1. AlB3P4 [P-43m], +1.5% uniaxial strain along [111]: LDA volume per atom 13.6 A^3/atom
2. L12 Pt₃Fe [Pm-3m]: PBE (remark: not the ground state) lowest zone-centre optic mode frequency (negative when imaginary) 102.2 1/cm